DFT results

1. In2Ga2AlN5 (space group R3m, No. 160), [11-20] axis strained uniaxially by +1%: PET-OMat-S (machine-learned potential) total energy per atom referenced to zero strain 0.890 meV atom⁻¹, uniaxial normal stress (compression negative) 2.615 GPa